DFT results

- TlGaSeTe (space group #160): rev-vdW-DF2 mean density of states in a window of roughly ±0.2 eV centred on E_F 0.131 states/eV per atom
- In3AlAs4 (space group Pmmm): rSCAN mean density of states in a window of roughly ±0.2 eV centred on E_F 0.341 states/eV per atom
- Sc2V2GeSi (space group #99), ε_[100] = +2%, uniaxial: WC mean density of states in a window of roughly ±0.2 eV centred on E_F 0.948 states/eV per atom, spin polarisation in the vicinity of the Fermi level 1.82 %, maximum site-projected spin moment 0.158 μ_B
- NbMoCN (space group #156), biaxially strained by -1.2% in the (0001) plane: DFT (PBE) mean density of states in a window of roughly ±0.2 eV centred on E_F 0.277 states/eV per atom, strain energy per atom 6.502 meV/atom, average in-plane stress (tensile positive) -8.067 GPa